Task: estimate the DFT (LDA) result for the point defect Al$_{\mathrm{In}}$ (site 2 of 5) in Ga1 In5 P4 Sb2 (space group Cm) (substitution level 1/15).
Answer: computed gap between filled and empty levels 0.130 eV

Task: estimate the r2SCAN+D4 result for the point defect V$_{\mathrm{P}}^{×}$ (3-fold site) in Ca3 Cu2 P4 Zn2 (space group P-3m1) (33-atom supercell).
Answer: computed gap between filled and empty levels 0.000 eV

Task: estimate the rVV10 result for the point defect Sb$_{\mathrm{Se}}$ in Pt1 Se6 Sn2 (space group P-31m) (substitution level 1/18).
Answer: computed gap between filled and empty levels 0.000 eV

Task: estimate the BLYP result for a neutral H interstitial in K5PtAuO2 (space group P4/mmm) (36-atom cell).
Answer: computed gap between filled and empty levels 0.000 eV

Task: estimate the DD-RSH-CAM result for the point defect Zn$_{\mathrm{Mn}}$ in F6 Mn1 Na1 Rb2 (space group I4/mmm) (substitution level 1/4) (remark: doubtful: the k-points may have missed a band edge, or a crossing of bands).
Answer: computed gap between filled and empty levels 0.456 eV

Task: estimate the DFT (r2SCAN) result for Bi substituting for Sn (site 2 of 3) in Pb2Sn3HgS6 (space group P1) (1 in 9).
Answer: computed gap between filled and empty levels 0.000 eV

Task: estimate the DFT (PBEsol) result for the point defect Pb$_{\mathrm{Cu}}$ in Cd1 Cu2 Ge1 S2 Se2 (space group C2) (substitution level 1/8).
Answer: computed gap between filled and empty levels 0.000 eV

Task: estimate the vdW-DF result for the point defect Nb$_{\mathrm{Se}}$ in beta-gallium selenide (substitution level 1/16).
Answer: computed gap between filled and empty levels 0.158 eV

Q: What does hybrid DFT (HSE06) give for V substituting for Ti in CaTiGeO5 (space group C2/c) (1 in 4)?
A: The computed gap between filled and empty levels is 3.289 eV, the net spin moment of the cell is 1 μB and the largest spin moment on one atom is 0.846 μB.

Task: estimate the hybrid DFT (HSE06) result for the point defect In$_{\mathrm{Hg}}$ (next to 1 S, 1 Se and 2 Te) in ordered HgS$_{0.25}$Se$_{0.5}$Te$_{0.25}$ (space group P1) (substitution level 1/16).
Answer: computed gap between filled and empty levels 0.000 eV

Q: What does DFT (PBEsol) give for a neutral Sc interstitial in Sc7NiCl12 (space group R-3) (40-atom cell)?
A: The computed gap between filled and empty levels is 0.000 eV.

Q: What does DD-RSH-CAM give for a neutral C vacancy (next to 2 C) in C3Se2Cl4 (space group P21/m) (36-atom cell)?
A: The computed gap between filled and empty levels is 2.044 eV, the net spin moment of the cell is 0.000 μB and the largest spin moment on one atom is 0.522 μB.

Task: estimate the r2SCANh result for Ag3 S2 Sb1 Se2 (space group C2).
Answer: computed gap between filled and empty levels 0.821 eV

Task: estimate the DFT (PBEsol) result for the point defect V$_{\mathrm{Cd}}^{×}$ (site 2 of 2) in ordered CdSn$_{0.5}$Ge$_{0.5}$As$_2$ (space group I-4) (32-atom supercell).
Answer: computed gap between filled and empty levels 0.000 eV

Task: estimate the hybrid DFT (HSE06) result for the point defect V$_{\mathrm{Ga}}^{×}$ (site 1 of 2) in Al1 Cr1 Ga2 O6 (space group R3) (40-atom supercell).
Answer: computed gap between filled and empty levels 2.157 eV, net spin moment of the cell 9 μB and largest spin moment on one atom 2.874 μB

Task: estimate the DFT (LDA) result for B1 yttrium nitride.
Answer: computed gap between filled and empty levels 0.028 eV